DFT results

MeOH adsorbed on bare rutile SnO2(110), intact molecule, surface coverage 0.78 nm^-2 by r2SCAN+rVV10 => shortest O(adsorbate)-Sn(surface) bond length 2.13 angstrom, shortest H···O hydrogen-bond distance in O-H···O, adsorbate as donor 1.41 angstrom, largest Δd(O-H) on adsorption 0.129 angstrom, largest Δd(C-O) on adsorption 0.021 angstrom, largest Δd(C-H) on adsorption -0.007 angstrom